DFT results

Q: What does rev-vdW-DF2 give for CH3CHO adsorbed on Ni(111)?
A: The shortest C–Ni bond length between adsorbate and surface is 1.97 Å, the shortest O–Ni bond length between adsorbate and surface is 1.98 Å, the longest intra-adsorbate C-H bond length is 1.11 Å, the intra-adsorbate C–C bond length is 1.51 Å and the carbon–oxygen bond length in the adsorbate is 1.38 Å.